Simulation summary

m-HfO2, complex of substitutional Ba on the Hf site and an O monovacancy, O site (3 × Hf, 2.04–2.14 Å), q = -2 / r²SCAN (remark: such values missed their lab check, which had only other elements; the frozen core may make Hf's shifts 10 to 20% too large) / initial-state shift in Hf 4f core-electron binding energy (ΔCEBE) from its perfect-crystal value, for a single atom 2.6 Å from the defect center -0.88 eV / initial-state shift in Hf 4f core-electron binding energy (ΔCEBE) from its perfect-crystal value, for a single atom 2.7 Å from the defect center -0.61 eV